We ran r2SCAN on Cs₂W(O₂)₄ (P2₁/c, No. 14) and found that its EFG tensor eigenvalue Vzz for W is -18.3 ×10²¹ V/m² and its (Vxx − Vyy)/Vzz at the W site is 0.08.
We ran r²SCAN+rVV10 on C₈H₁₄CaCl₂N₆O₄ (P1̄, No. 2) and found that its EFG tensor eigenvalue Vzz for Ca is 1.58 ×10²¹ V/m², its (Vxx − Vyy)/Vzz at the Ca site is 0.29, its Ca quadrupolar coupling constant CQ (absolute value) is 1.56 MHz and its Ca NQR frequency ν_NQR (highest line) is 0.331 MHz.
We ran r2SCAN on Ba₆Pt₂AuN (R3, No. 146) and found that its EFG tensor eigenvalue Vzz for N is -0.36 ×10²¹ V/m², its (Vxx − Vyy)/Vzz at the N site is 0.00, its N quadrupolar coupling constant CQ (absolute value) is 0.180 MHz and its N NQR frequency ν_NQR (highest line) is 0.135 MHz.
We ran r2SCAN on YZr₄Co₅ (P4/mmm, No. 123) and found that its EFG tensor eigenvalue Vzz for Y is -5.71 ×10²¹ V/m² and its (Vxx − Vyy)/Vzz at the Y site is 0.00.
We ran r2SCAN on Ba₂H₃At (P3̄m1, No. 164) and found that its EFG tensor eigenvalue Vzz for Ba is 5.58 ×10²¹ V/m², its (Vxx − Vyy)/Vzz at the Ba site is 0.00, its Ba quadrupolar coupling constant CQ (absolute value) is 31.9 MHz, its Ba NQR frequency ν_NQR (highest line) is 15.9 MHz, its EFG tensor eigenvalue Vzz for At is 18.1 ×10²¹ V/m² and its (Vxx − Vyy)/Vzz at the At site is 0.00.
When GdRh₂Si₂ (I4/mmm, No. 139) is calculated with r2SCAN, the EFG tensor eigenvalue Vzz for Gd is -6.53 ×10²¹ V/m², the (Vxx − Vyy)/Vzz at the Gd site is 0.00, the Gd quadrupolar coupling constant CQ (absolute value) is 201 MHz, the Gd NQR frequency ν_NQR (highest line) is 100 MHz, the EFG tensor eigenvalue Vzz for Rh is -1.62 ×10²¹ V/m² and the (Vxx − Vyy)/Vzz at the Rh site is 0.00.
We ran r2SCAN on ScTaNbO6 (P42nm) and found that its EFG tensor eigenvalue Vzz for Sc is 2.56 ×10²¹ V/m², its (Vxx − Vyy)/Vzz at the Sc site is 0.91, its Sc quadrupolar coupling constant CQ (absolute value) is 13.6 MHz, its Sc NQR frequency ν_NQR (highest line) is 2.66 MHz, its EFG tensor eigenvalue Vzz for Ta is 15.5 ×10²¹ V/m² and its (Vxx − Vyy)/Vzz at the Ta site is 0.22.
We ran r2SCAN on W₄Fe₃ (P6/mmm, No. 191) and found that its EFG tensor eigenvalue Vzz for Fe is 2.32 ×10²¹ V/m² and its (Vxx − Vyy)/Vzz at the Fe site is 0.39.
When Zr₂PTe (P6₃/mmc, No. 194) is calculated with r2SCAN, the EFG tensor eigenvalue Vzz for Te is 5.28 ×10²¹ V/m² and the (Vxx − Vyy)/Vzz at the Te site is 0.00.
We ran r2SCAN on Pd₂AuZn₆ (P6̄2m, No. 189) and found that its EFG tensor eigenvalue Vzz for Pd is -1.08 ×10²¹ V/m², its (Vxx − Vyy)/Vzz at the Pd site is 0.00, its Pd quadrupolar coupling constant CQ (absolute value) is 17.2 MHz and its Pd NQR frequency ν_NQR (highest line) is 5.15 MHz.
When CsPbInBr₄ (I4mm, No. 107) is calculated with r²SCAN+rVV10, the EFG tensor eigenvalue Vzz for Cs is -4.40 ×10²¹ V/m², the (Vxx − Vyy)/Vzz at the Cs site is 0.00, the Cs quadrupolar coupling constant CQ (absolute value) is 0.365 MHz, the Cs NQR frequency ν_NQR (highest line) is 0.078 MHz, the EFG tensor eigenvalue Vzz for Pb is -5.83 ×10²¹ V/m² and the (Vxx − Vyy)/Vzz at the Pb site is 0.00.
When PtBi3 (Im-3) is calculated with r²SCAN+rVV10, the EFG tensor eigenvalue Vzz for Bi is -13.8 ×10²¹ V/m², the (Vxx − Vyy)/Vzz at the Bi site is 0.78, the Bi quadrupolar coupling constant CQ (absolute value) is 141 MHz and the Bi NQR frequency ν_NQR (highest line) is 22.3 MHz.